Simulation summary

C8H4ClN2OTl (P2_1/c, No. 14), (001) surface plane, half a plane of H termination above Cl, from the bulk band edges; r²SCAN+rVV10; ionization potential 5.8 eV